Calculated properties

## chlorine-modified reconstructed m-HfO2(001), with O replaced by 2 Cl (2.8 per 100 Å²), recoil ejection of HfCl from the surface, kick along the outward surface normal applied to HfCl as a unit, 3 Hf-O and 1 Hf-Cl surface bonds, Hf 2.27 Å beneath the topmost atom, 1.06 nm² supercell, T = 0 K
r2SCAN+rVV10 on r2SCAN geometries results
remark: not checked against measurements
ΔE for removal of neutral HfCl to infinity (all atoms frozen): 18.76 eV

## H-passivated Si(100)-2×1 (one H on every dimer atom) after H-to-I exchange at an areal density of 1.7 nm⁻², recoil ejection of I from the surface, iodine at the very top of the slab, attached through 1 I–Si bond, recoiling perpendicularly outward, 0 K, 1.18 nm² cell
r2SCAN results
remark: this method missed its lab check on differences between elements' cohesive energies
energy required to fully detach neutral I without re-optimisation of any atomic positions: 3.07 eV